NaBiSeS (space group C2/m), (010) surface; r2SCAN+rVV10; electron affinity χ from a semilocal functional: 3.85 eV; ionization potential (semilocal DFT): 4.79 eV
NaCl-type BaO (100); r2SCAN+rVV10; electron affinity χ from a semilocal functional: 0.86 eV; ionization potential (semilocal DFT): 3.13 eV; vs expt.: BaO (Fm-3m): electron affinity = 0.6 eV (approximate, oxide cathode, photoemission and absorption thresholds), ionisation energy = 5 eV (photoemission threshold)
tetragonal BrOSb (001) (space group P4/nmm); r2SCAN+rVV10; electron affinity χ from a semilocal functional: 4.89 eV; ionization potential (semilocal DFT): 6.60 eV
tetragonal Ba3O6Sc2 (001) (space group I4/mmm); r2SCAN+rVV10; electron affinity χ from a semilocal functional: 1.74 eV; ionization potential (semilocal DFT): 4.08 eV